Within r²SCAN, tetragonal InAg3Ba2Ge4 [No. 115] is found to have an average QTAIM atomic volume of Ba of 26.4 Å3, an average QTAIM atomic volume of Ag of 22.3 Å3, an average QTAIM atomic volume of In of 23.0 Å3 and an average QTAIM atomic volume of Ge of 23.7 Å3.
orthorhombic zinc silicon nitride was studied in r²SCAN, where its average QTAIM atomic volume of Zn equals 10.1 Å3, its average QTAIM atomic volume of Si equals 3.2 Å3 and its average QTAIM atomic volume of N equals 13.9 Å3.